Calculated properties

| Compound | Symmetry | Case | Method | Result | measured |
|---|---|---|---|---|---|
| PbSb2S4 | R-3m | - | r²SCAN+rVV10 | mass density 5.535 g/cm3; ⟨dNN⟩ 2.772 Å; cell parameter a 3.965 Å; lattice constant c 38.28 Å; average distance from the Sb site to its 6 nearest neighbors 2.785 Å | PbSb2S4 (zinckenite, P63): density 5.16 g/cm³ (natural mineral, specific gravity) |
| Cu₂As | Fm3̄m | - | MACE-MPA-0 (machine-learned potential) | formation enthalpy 0.04 eV/atom | - |
| ZnIn₂S₂Se₂ | P1 | external pressure of 2 GPa | r²SCAN+SOC | volume per atom 24.6 Å^3/atom | - |
| In₃GaAlSb₅ | R3m | +1.5% shear deformation between [0001] and [11̄00] | PET-OMAD-S (machine-learned potential) | strain energy Es 0.430 meV atom⁻¹; shear stress component 0.292 GPa | - |